First-principles data

ωB97M-V/SMD//B3LYP-D4 with no outer waters predicts that [B(C6H4O2)(OH)2]− in water (tetrahedral, singlet, ligand bound by 2 phenolic O; ligand, in any protonation state: catecholate) has a lowest Wiberg bond order from B to the ligand's phenolic O of 0.66, a highest Wiberg bond order from B to the ligand's phenolic O of 0.68 and a WBO(B–OH) of 0.83.